Simulation summary

Compound	Symmetry	Case	experiment	Theory	B_0 [GPa]
Mg6Zn2CN	P4/mmm	-	-	DFT (PBE)	65
ordered Cd₀.₅Zn₀.₅S	P3m1	-	-	DFT-LDA	72
Al₃As₂P	P3m1	-	-	DFT (PBE)	72
WO₂	R3m	-	-	rVV10	112
ordered AlP₀.₇₅As₀.₂₅	R3m	-	-	DFT (PBE)	79
HfZr₂CN₂	C2	C2-type order, 56% pairs of dissimilar atoms	-	PET-OMAD-S (machine-learned potential)	235
Ca₂As	I4/mmm	-	-	PET-MAD-S 1.6 (machine-learned potential)	45
HgMg2STe2	P3m1	-	-	DFT (PBE)	38
rocksalt ZrN	Fm3̄m	-	bulk modulus 248 GPa	DFT-LDA	284
half-Heusler ScNiSb	F-43m	-	-	DFT (PBEsol)	116
TaRuN₂	P3̄m1	-	-	DFT (PBE)	305
Heusler ZrCo2Sn	Fm-3m	-	-	DFT (PBEsol)	173
CsCl-type TiRu	-	-	-	DFT (PBE)	215
HfZrN2	Pmmn	-	-	PET-OMat-S (machine-learned potential)	238
Sc5SbSe4Te5	Cm	-	-	MACE-MPA-0 (machine-learned potential)	17
MgMnTe₂	Cm	-	-	SevenNet-l3i5 (machine-learned potential)	35